First-principles data

r²SCAN run on potassium sodium rhenium oxide K3NaRe2O9 (space group P6_3/mmc, no. 194) finished: ∂Eg/∂p = 0.5 meV/GPa, theoretical band gap volume deformation potential = -0.02 eV, theoretical slope of the minimum direct gap vs. ln(V/V0) = -0.02 eV, K = 46.3 GPa
r2SCAN+rVV10 run on magnesium cadmium selenide MgCd3Se4 (space group P-43m, no. 215) finished: ∂Eg/∂p = 53.8 meV/GPa, theoretical band gap volume deformation potential = -2.86 eV, theoretical slope of the minimum direct gap vs. ln(V/V0) = -2.86 eV, K = 53.1 GPa
r²SCAN run on CaAl2SiO6 (space group C2, no. 5) finished: ∂Eg/∂p = 52.2 meV/GPa, theoretical band gap volume deformation potential = -7.72 eV, theoretical slope of the minimum direct gap vs. ln(V/V0) = -7.87 eV, K = 148 GPa
r²SCAN run on SrAs2O6 (space group P-31m, no. 162) finished: ∂Eg/∂p = 63.3 meV/GPa, theoretical band gap volume deformation potential = -7.42 eV, theoretical slope of the minimum direct gap vs. ln(V/V0) = -8.07 eV, K = 117 GPa
r2SCAN+U run on nickel manganese vanadium oxide NiMnV2O7 (space group C2, no. 5) finished: ∂Eg/∂p = -48.0 meV/GPa, theoretical band gap volume deformation potential = 5.39 eV, theoretical slope of the minimum direct gap vs. ln(V/V0) = 5.49 eV, volume dependence of the magnetic moment, ∂ln m/∂ln V = 0.05, K = 112 GPa
r2SCAN+rVV10 run on rubidium cerium sulfide Rb2Ce2S5 (space group Cmce, no. 64) finished: ∂Eg/∂p = 0.5 meV/GPa, theoretical band gap volume deformation potential = -0.02 eV, theoretical slope of the minimum direct gap vs. ln(V/V0) = -0.04 eV, K = 44.9 GPa
r²SCAN run on calcium copper tungsten oxide CaCuW2O8 (space group P-1, no. 2) finished: ∂Eg/∂p = 6.9 meV/GPa, theoretical band gap volume deformation potential = -0.47 eV, theoretical slope of the minimum direct gap vs. ln(V/V0) = -0.41 eV, volume dependence of the magnetic moment, ∂ln m/∂ln V = 0.02, K = 68.1 GPa
r²SCAN run on Mg10Si3O14(OH)4 (space group Pnnm) finished: ∂Eg/∂p = 63.4 meV/GPa, theoretical band gap volume deformation potential = -9.63 eV, theoretical slope of the minimum direct gap vs. ln(V/V0) = -9.63 eV, K = 152 GPa [experiment: bulk modulus 132 GPa (superhydrous phase B, isothermal, P-V-T fit with K' fixed at 5.8, Au pressure scale, in situ X-ray diffraction)]
r2SCAN+rVV10 run on barium magnesium antimonide BaMg2Sb2 (space group P-3m1, no. 164) finished: ∂Eg/∂p = -18.2 meV/GPa, theoretical band gap volume deformation potential = 0.74 eV, theoretical slope of the minimum direct gap vs. ln(V/V0) = 0.70 eV, K = 41.0 GPa
r2SCAN+rVV10 run on TeSe (space group P1, no. 1) finished: ∂Eg/∂p = -183 meV/GPa, theoretical band gap volume deformation potential = 3.37 eV, theoretical slope of the minimum direct gap vs. ln(V/V0) = 3.93 eV, K = 18.4 GPa
r²SCAN run on lanthanum indium rhodium oxide La2InRhO6 (space group P2_1/c, no. 14) finished: ∂Eg/∂p = 20.7 meV/GPa, theoretical band gap volume deformation potential = -3.61 eV, theoretical slope of the minimum direct gap vs. ln(V/V0) = -3.61 eV, K = 175 GPa
r²SCAN run on MoB2O6 (space group C2) finished: ∂Eg/∂p = -1.3 meV/GPa, theoretical band gap volume deformation potential = 0.08 eV, K = 61.1 GPa